Simulation summary

LDA run on ReV2(110) [No. 139] finished: work function = 5.0 eV
r²SCAN run on GeSbZr6(210) [No. 81] finished: work function = 3.6 eV
r²SCAN run on Zr3Ru2OsB3 [Pmma], (211) surface finished: work function = 4.1 eV
r²SCAN run on BaCuSi [Immm], (112) surface finished: work function = 2.8 eV
r²SCAN run on Al2MgN6Ta2W(310) [No. 63] finished: work function = 3.6 eV
r²SCAN run on Ni3Sc(10-14) [No. 166] finished: work function = 3.5 eV
r²SCAN run on YbCN2 [R-3m], (10-10) surface finished: work function = 3.8 eV
r²SCAN run on Ga4Mn(321) [No. 229] finished: work function = 4.3 eV
r²SCAN run on Hf2NNaS2(01-11) [No. 164] finished: work function = 3.1 eV
r²SCAN run on Hf6MnOs5(323) [No. 71], spin polarisation off finished: work function = 3.7 eV
r²SCAN run on AgPSe [Pnma], (211) surface finished: work function = 5.3 eV
r²SCAN run on FeSiW(210) [No. 62] finished: work function = 4.8 eV